marcasite-type CuSe2(101)/cubic AlAs(100) interface
functional: r2SCAN+rVV10
remark: this method failed a lab check: work of separation
work of separation: 1.21 J m-2

2D heterostructure MoSeS/In2Se3-oct
functional: r2SCAN+rVV10
binding energy between the layers: 15.52 meV/Å²
interlayer distance d: 3.369 Å
interface dipole Δ: -0.066 eV

zircon-type NbBO4(110) covered by tetragonal CoPt(101)
functional: r2SCAN+rVV10 with HSE06 band edges
remark: this method failed a lab check: a barrier's change between two metals on one substrate
Schottky barrier height for electrons: 0.79 eV
Schottky barrier height for holes: 3.51 eV

NiSi2(111)–single-layer GaSe interface
functional: r2SCAN+rVV10
unrelaxed interfacial cleavage energy: 0.375 J m-2
monolayer–substrate separation: 2.983 Å
work function Φ of the contact: 4.576 eV
sheet-induced vacuum level shift: -0.058 eV

a-Ge0.6Hf0.4O1.22N0.52/4H-SiC gate stack
functional: r2SCAN
remark: a learned potential made the glass
insulator mass density ρ: 6.144 g/cm³
ε∞ of the gate dielectric: 3.860

Ti5Si3 contact to ZnS(001)
functional: r2SCAN
energy per unit interface area: 0.28 J m-2

cubic ScAl3(110)/chalcopyrite CuAlTe2(110) interface
functional: r2SCAN+rVV10
closest atomic contact across the interface: 2.42 Å
interface dipole Δ: -0.86 eV

orthorhombic RuB2(110)/tetragonal BaNb4O6(001) interface
functional: r2SCAN+rVV10
work of separation: 1.46 J m-2
closest atomic contact across the interface: 2.34 Å
Φ(film) − Φ(substrate): 1.99 eV

As-doped type-B NiSi2/Si(111) interface (As on Si site), 1.95×10¹⁴ per cm²
functional: HSE06
remark: an idealized interface; the same calculation in r2SCAN failed its lab check
interfacial segregation energy (Si bulk reference): -0.58 eV
segregation energy from bulk NiSi2: -0.89 eV
partition energy in NiSi2 relative to Si: 0.31 eV
ΔφBn, doped minus clean interface: -0.71 eV

Mg2Y on β-Ga2O3(001)
functional: r2SCAN
energy per unit interface area: -4.89 J m-2

hexagonal Hf(0001)/perovskite GdScO3(110) interface
functional: r2SCAN+rVV10
closest atomic contact across the interface: 2.04 Å
interface dipole Δ: 1.47 eV

crystalline NbRu on amorphous HfSiO4 with 2 O/nm² between them
functional: r2SCAN with HSE06 band edges
remark: a learned potential made the glass; doubtful
Schottky barrier height for holes: 4.218 eV